Simulation summary

1. Er<sub>2</sub>NiBi<sub>2</sub> [P-4m2, no. 115]: DFT (r2SCAN) (remark: 4f moments left out) net magnetic moment 0.00 μB per atom
2. MgPt<sub>7</sub>Ag [P312, no. 149], (0001) slab: DFT (PBE) surface energy 1.10 J/m²
3. Sc<sub>2</sub>BBr<sub>2</sub> [R-3m, no. 166]: rev-vdW-DF2 volume 20.9 Å³ per atom
4. Rb<sub>2</sub>CF<sub>6</sub> [I-42m, no. 121]: DFT (PBE) calculated least direct gap 4.47 eV
5. LaAgTiO<sub>4</sub> [P4/nmm, no. 129]: DFT (r2SCAN) net magnetic moment 0.00 μB per atom
6. CsInI2 [R-3m]: r2SCAN+rVV10 density 4.30 g/cm³, energy above competing phases 73 meV/atom, cohesive energy 2.67 eV/atom
7. YAuPb [F-43m, no. 216]: DFT (r2SCAN) net magnetic moment 0.00 μB per atom
8. BaMg<sub>2</sub>P<sub>2</sub> [P-3m1, no. 164]: hybrid DFT (HSE06) calculated band gap 1.79 eV
9. SrCuSi [P6<sub>3</sub>/mmc, no. 194], (10-12) slab: r2SCAN+rVV10 surface energy 0.98 J/m²
10. ZrTe<sub>3</sub> [P2<sub>1</sub>/m, no. 11], (001) slab: DFT (PBE) surface energy 0.02 J/m²
11. Pb<sub>2</sub>OS [C2/m, no. 12]: r2SCAN+rVV10 density 7.99 g/cm³, energy above competing phases 42 meV/atom, cohesive energy 3.96 eV/atom
12. Cu: the Cu(100) surface with 2 Cu and 1 Si added, structure 3d49b8: our DFT code (PBEsol) energy from the start -0.81 eV
13. Zn-doped GaP (10^18.5 cm⁻³) grown at 800 °C with an anion share of 1: VASP (PBEsol) log10 of the holes per cm³ 18.40, acceptor level 0.0404 eV, log10 of the solubility per cm³ 19.51, supersaturation -0.434 eV
14. Na2SnTeO6 [P6322]: DFT (r2SCAN) density 4.82 g/cm³, energy above competing phases -27 meV/atom, cohesive energy 4.15 eV/atom
15. LaIrZnSnSi [P4/nmm, no. 129]: DFT (r2SCAN) calculated band gap 0.00 eV
16. GaAs with 2×10¹⁶ cm⁻³ Hg at +0.6% strain: VASP (PBEsol) (remark: the next with an even envelope) splitting to the next level 18.8 meV
17. NaCl-type PaC: r2SCAN+rVV10 net magnetic moment 0.00 μB per atom
18. GaRhO3 [R-3], ion: Cu, by: interstitial, directions: 1: r2SCAN (on a learned potential's structures, which DFT didn't relax again where its forces were small, with any size correction from that potential's own relaxations) migration barrier for interstitial Cu 1.76 eV
19. GaP, doped with 10^18.95 cm⁻³ Be, grown at 1000 °C with anion share 0.45 and 10^0 bar of hydrogen: our DFT code (r2SCAN) log10 of the holes per cm³ 18.95, acceptor level 0.0392 eV, log10 of the compensating charge per cm³ 13.75, supersaturation -0.700 eV
20. ordered Ba<sub>0.5</sub>Sr<sub>0.5</sub>Ir<sub>2</sub> [F-43m, no. 216]: DFT (PBE) density 13.75 g/cm³, energy above competing phases 3 meV/atom, cohesive energy 5.62 eV/atom, states at Fermi level 1.33 per eV per atom
21. GaAs: the GaAs(110) surface with 1 O, 1 S and 2 H added, structure cdd21f: our DFT code (PBEsol) energy from the start -1.75 eV
22. LaRh<sub>3</sub>B<sub>2</sub> [P6/mmm, no. 191], (10-10) slab: DFT (r2SCAN) surface energy 1.99 J/m²
23. NbTe<sub>2</sub>I<sub>2</sub> [P-1, no. 2]: HSE06+D3 volume 30.5 Å³ per atom
24. TlBiO<sub>2</sub> [P2<sub>1</sub>/m, no. 11]: DD-r2SCANH with spin-orbit coupling calculated band gap 2.38 eV
25. K<sub>2</sub>ZnF<sub>4</sub> [Fd-3m, no. 227]: DFT (r2SCAN) net magnetic moment 0.00 μB per atom
26. RaPd<sub>3</sub> [Pnma, no. 62]: DFT (r2SCAN) density 9.12 g/cm³, energy above competing phases 59 meV/atom, cohesive energy 3.78 eV/atom, states at Fermi level 0.61 per eV per atom
27. Li<sub>2</sub>Zn<sub>3</sub>S<sub>4</sub> [P-4m2, no. 115], P atom occupying a S lattice site: r2SCAN, against HSE06's band edges dopant's acceptor level above the valence-band top 1.01 eV, defect's deepest level, from the nearer band edge 1.01 eV
28. LiLuO<sub>2</sub> [R-3m, no. 166]: hybrid DFT (HSE06) calculated band gap 6.04 eV
29. Si: the Si(001) surface with 1 Al and 2 O added, structure ab45d7: our DFT code (PBEsol) energy from the start 0.28 eV
30. CsBa3(N3)Te3 [P2/m]: DFT (r2SCAN) density 4.40 g/cm³, energy above competing phases 20 meV/atom, cohesive energy 4.13 eV/atom
31. Te<sub>3</sub>I [P4/nmm, no. 129]: rev-vdW-DF2 formation energy 0.08 eV per atom
32. SrCu5 [P6/mmm], (11-21) surface: DFT (PBE) surface energy 0.95 J/m²